{"compound": "CrGeMoO6", "space_group": "P42nm, no. 102", "method": "r2SCAN+U", "basal-plane hole effective mass [mₑ]": 1.9}
{"compound": "BiYbRa2O6", "space_group": "Fm-3m, no. 225", "method": "r2SCAN shifted to the HSE06 gap", "static refractive index n(0)": 2.02, "ε∞": 4.06, "n(589 nm)": 2.07, "Abbe value": 25, "lowest photon energy with direct absorption coefficient α_dir ≥ 1 μm⁻¹ [eV]": 3.16, "calculated absorption threshold measured from the band-gap energy [eV]": 0.01}
{"compound": "Pd2RuSc3Ge3", "space_group": "Amm2, no. 38", "method": "r2SCAN", "volume [Å³ per atom]": 16.8}
{"compound": "CsRbMgPb", "space_group": "P21/m", "method": "r2SCAN", "electron band mass [mₑ]": 0.15}
{"compound": "PtRuNb6", "space_group": "Pm-3, no. 200", "method": "r2SCAN", "ε″ (interband, 3 eV)": 19, "ε″ (interband, 5 eV)": 13}
{"compound": "IrBaF6", "space_group": "R-3, no. 148", "method": "r2SCAN", "Vzz at the Ba nucleus [×10²¹ V/m²]": 4.82, "barium electric field gradient (EFG) asymmetry parameter": 0.00, "abs(CQ) for Ba [MHz]": 27.5, "highest NQR transition frequency for Ba [MHz]": 13.8, "Vzz at the F nucleus [×10²¹ V/m²]": 16.1, "fluorine electric field gradient (EFG) asymmetry parameter": 0.17}
{"compound": "InZnTiZr", "space_group": "P4mm, no. 99", "method": "r2SCAN", "second-order elastic constant C11 [GPa]": 157, "second-order elastic constant C12 [GPa]": 67.1, "second-order elastic constant C13 [GPa]": 82.4, "second-order elastic constant C33 [GPa]": 149, "second-order elastic constant C44 [GPa]": 83.8, "second-order elastic constant C66 [GPa]": 45.6}
{"compound": "ZnRb2PH", "space_group": "P21/m, no. 11", "method": "r2SCAN+rVV10", "electron band mass [mₑ]": 0.54}
{"compound": "Zr2TiInO", "space_group": "P4/mmm", "method": "r2SCAN", "bulk resistivity times mean free path along the axis where the product is largest [×10⁻¹⁶ Ω m²]": 31.9, "transport spin polarization Pt [%]": 49}
{"compound": "TiCr2Se4", "space_group": "C2/m, no. 12", "method": "r2SCAN", "Cr 3d partial density of states at the Fermi level per eV per Cr atom": 0.094, "Ti 3d partial density of states at the Fermi level per eV per Ti atom": 0.40, "Se 4p partial density of states at the Fermi level per eV per Se atom": 0.036}
{"compound": "Ga2GePo", "space_group": "I-42d, no. 122", "method": "r2SCAN+rVV10", "Fermi-level DOS including spin-orbit effects [per eV per atom]": 0.00}
{"compound": "ZnHf2N", "space_group": "R-3m, no. 166", "method": "r2SCAN", "per-atom electron population of the occupied Hf(5d) states": 2.9, "band center ε_5d − EF of occupied Hf states [eV]": -2.86, "per-atom electron population of the occupied Zn(3d) states": 9.9, "band center ε_3d − EF of occupied Zn states [eV]": -7.17, "per-atom electron population of the occupied N(2p) states": 4.1, "band center ε_2p − EF of occupied N states [eV]": -5.74}
{"compound": "HfU2Tl2Se6", "space_group": "C2/m, no. 12", "method": "r2SCAN+rVV10", "electron band mass [mₑ]": 0.42}
{"compound": "VIn3Mg2S8", "space_group": "R-3m, no. 166", "method": "r2SCAN", "bulk modulus K [GPa]": 75}
{"compound": "C6H5N5", "space_group": "P-1", "method": "r2SCAN+rVV10", "hole effective mass at 7 degrees from the crystallographic a direction [mₑ]": 9.3, "mh* (13° from c) [mₑ]": 19, "hole effective mass at 12° from the normal to the ac plane [mₑ]": 32}
{"compound": "In9MgLa2", "space_group": "P4/mmm, no. 123", "method": "r2SCAN", "dNN(In–In) [angstrom]": 3.16, "dNN(Mg–In) [angstrom]": 3.16, "dNN(La–In) [angstrom]": 3.37}